[DFT-HSE06] La3Pd4Zn4 (space group C2/m), Pt substituting for Pd (next to 3 La and 6 Zn), 1 in 12 (remark: doubtful: it includes the strain energy of another functional's geometry): energy of substitution = -0.4 eV
[DFT-r2SCAN] scheelite-type yttrium vanadate (space group I41/a), vanadium-site indium, substitution level 1/4: energy of substitution = 7.9 eV
[DFT-PBEsol] FeSi-type ruthenium monosilicide, ruthenium-site titanium, substitution level 1/16 (remark: doubtful): energy of substitution = -0.1 eV
[DFT-HSE06] Al2B2CaO7 (space group R32), aluminum-site indium, substitution level 1/8: energy of substitution = 4.7 eV